DFT results

With HSE06, we obtain for RuOsP<sub>4</sub> (P2/m, monoclinic) a calculated largest gap near E<sub>F</sub> of 1.200 eV and a calculated occupied-unoccupied gap of 1.200 eV. With LDA, we obtain for In<sub>V</sub> in V<sub>2</sub>Ta Laves phase (Fd-3m, cubic) (1 out of 16) a density of states N(E) averaged over approximately E<sub>F</sub> ± 0.4 eV of 1.008 states/eV per atom. With rVV10, we obtain for a 2D sheet of SnTeS<sub>4</sub> (Pmn2<sub>1</sub>, orthorhombic) (1L) a conduction band minimum below the vacuum level of 5.44 eV. With optB86b-vdW, we obtain for the (100) CuHfSiAs surface (P4/nmm, tetragonal) (7.2-Å-thick slab) (remark: doubtful: it includes the strain energy of another functional's geometry) a surface energy per unit area of 1.89 J m⁻².